DFT results

At the r²SCAN+SOC level, Hf2Zr3C5 (space group C2/m) shows a density of states within about 0.2 eV of the Fermi level of 0.127 states/eV per atom.
According to HSE06, the AlNbRh2 (1 1 0) surface (space group P4/mmm, No. 123) (8.1 Å thick film) has a density of states within about 0.2 eV of the Fermi level of 0.641 states/eV per atom.
At the rMS-RPBEl level, B19 MoPt shows a density of states within about 0.2 eV of the Fermi level of 0.666 states/eV per atom and a mean Fermi velocity of 3.890 10⁵ m/s.
At the PBEsol level, the CoNi3Ru2 (11-20) surface (space group P3m1, No. 156) (3.9 Å thick film) shows a density of states within about 0.2 eV of the Fermi level of 1.590 states/eV per atom, a spin polarisation near the Fermi level of -43.13 % and a largest spin moment on one atom of 1.816 μB.
According to r2SCAN, the CuGeTi (0 1 0) surface (space group Pnma, No. 62) (5.7 Å thick film) has a density of states within about 0.2 eV of the Fermi level of 0.736 states/eV per atom.
According to r²SCAN+SOC, Ga5PtRh4 (space group P4/mmm, No. 123) has a density of states within about 0.2 eV of the Fermi level of 0.326 states/eV per atom.
At the HSE06 level, the BiSe5Y6 (0 1 0) surface (space group C2/m, No. 12) (18.4 Å thick film) shows a density of states within about 0.2 eV of the Fermi level of 0.363 states/eV per atom.
According to r²SCAN+SOC, the (110) surface of PtAg2Cu3 (space group Pmmm) (4.4 Å film) (remark: doubtful) has a density of states within about 0.2 eV of the Fermi level of 0.313 states/eV per atom.
At the HSEsol level, the CrMo8 (1 1 0) surface (space group I4/mmm, No. 139) (13.1 Å thick film) shows a density of states within about 0.2 eV of the Fermi level of 0.541 states/eV per atom.
According to HISS+SOC, the Ba2Ca4Sr3 (1 0 0) surface (space group C2/m, No. 12) (8.3 Å thick film) has a density of states within about 0.2 eV of the Fermi level of 1.182 states/eV per atom.
At the HSEsol level, a (110) film of Ca5PdAu4 (about 8 Å thick, with Cu for the outermost Au) shows a density of states within about 0.2 eV of the Fermi level of 0.456 states/eV per atom.
At the r²SCAN+D3(BJ)-ATM+SOC level, the HfIn4Pd5 (1 0 1) surface (space group P4/mmm, No. 123) (9.7 Å thick film) shows a density of states within about 0.2 eV of the Fermi level of 0.498 states/eV per atom.
At the HSE06 level, a (100) film of CoPt2Ni4 (about 8 Å thick (on the ordered crystal's own axes)) shows a density of states within about 0.2 eV of the Fermi level of 0.298 states/eV per atom, a spin polarisation near the Fermi level of -15.67 % and a largest spin moment on one atom of 2.344 μB.
According to v2-sregTM, CaGaPt2Sn (space group P4/nmm, No. 129) has a density of states within about 0.2 eV of the Fermi level of 0.559 states/eV per atom.
According to r2SCAN, the (10-10) surface of ScZr3Ru4 (space group R-3m) (3.9 Å film) has a density of states within about 0.2 eV of the Fermi level of 0.967 states/eV per atom.
According to HSE06, the CrMn3V4 (1 1 0) surface (space group P4/mmm, No. 123) (4.0 Å thick film) has a density of states within about 0.2 eV of the Fermi level of 0.812 states/eV per atom.
According to LDA, the CoRhTiZn (1 1 0) surface (space group F-43m, No. 216) (10.4 Å thick film) has a density of states within about 0.2 eV of the Fermi level of 0.597 states/eV per atom.
According to r2SCAN, a (001) thin film of Ni4S (about 10 Å thick, with copper in place of the outermost nickel) has a density of states within about 0.2 eV of the Fermi level of 0.797 states/eV per atom.
According to PBEsol+SOC, Fe2ScV (space group P4/mmm, No. 123) has a density of states within about 0.2 eV of the Fermi level of 0.633 states/eV per atom.
According to LDA, MoPt2 (space group Immm) has a density of states within about 0.2 eV of the Fermi level of 0.602 states/eV per atom and a mean Fermi velocity of 5.420 10⁵ m/s.
According to r²SCAN+SOC, the InSnSr2 (1 0 0) surface (space group P21/m, No. 11) (18.7 Å thick film) has a density of states within about 0.2 eV of the Fermi level of 0.507 states/eV per atom.
According to HSE06, the AgSn4 (1 0 1) surface (space group P4/nbm, No. 125) (4.4 Å thick film) (remark: doubtful) has a density of states within about 0.2 eV of the Fermi level of 0.299 states/eV per atom.
According to HSE06, the BaRuY3 (0 0 1) surface (space group Pmma, No. 51) (19.9 Å thick film) has a density of states within about 0.2 eV of the Fermi level of 0.848 states/eV per atom.
At the WC level, the NbSi (0 0 1) surface (space group P213, No. 198) (7.5 Å thick film) shows a density of states within about 0.2 eV of the Fermi level of 0.602 states/eV per atom.
At the PBEsol level, the CuPtTaZn (1 1 0) surface (space group F-43m, No. 216) (4.3 Å thick film) shows a density of states within about 0.2 eV of the Fermi level of 0.806 states/eV per atom.
According to HSE03, the B19 MoRh (1 0 0) surface (11.0 Å thick film) has a density of states within about 0.2 eV of the Fermi level of 0.735 states/eV per atom.
At the BEEF-vdW level, a two-dimensional crystal of In2ScSe4 (space group R-3m, No. 166) (2-layer-thick film) shows a density of states within about 0.2 eV of the Fermi level of 0.618 states/eV per atom.
At the r2SCAN level, the Ga2GeSr2 (0 1 0) surface (space group C2/m, No. 12) (8.4 Å thick film) shows a density of states within about 0.2 eV of the Fermi level of 0.605 states/eV per atom.
According to r2SCAN, the AgCoY2 (1 1 0) surface (space group P4/mmm, No. 123) (9.5 Å thick film) (remark: doubtful) has a density of states within about 0.2 eV of the Fermi level of 0.704 states/eV per atom.
At the r2SCAN level, Ni2SiZr (space group P63/mmc, No. 194) shows a density of states within about 0.2 eV of the Fermi level of 0.699 states/eV per atom.
At the HISS level, CoCu3 (space group C2/m, No. 12) shows a density of states within about 0.2 eV of the Fermi level of 0.222 states/eV per atom, a spin polarisation near the Fermi level of -14.98 % and a largest spin moment on one atom of 1.954 μB.
At the HSE06 level, the Al5GaMn4 (0 1 0) surface (space group C2/m, No. 12) (7.9 Å thick film) shows a density of states within about 0.2 eV of the Fermi level of 0.378 states/eV per atom, a spin polarisation near the Fermi level of -21.53 % and a largest spin moment on one atom of 4.094 μB.